DFT results

formula & case & theory & remark & result \\
\hline
periclase (magnesia) & magnesium-site niobium (Nb_Mg), defect charge +1, spin quantum number 1, local symmetry approx. D4h & HSE06 & - & total net spin on magnesium atoms 0.06 electrons; total net spin on niobium atoms 1.50 electrons; total net spin on oxygen atoms 0.44 electrons \\
c-silicon & interstitial magnesium atom (Mg_i), spin-1/2 center with charge +1 and near-Td symmetry & PBEsol on HSE06 geometries & probably depends on the cell's size; sensitive to the k-mesh & total net spin on magnesium atoms 0.08 electrons; total net spin on silicon atoms 0.92 electrons \\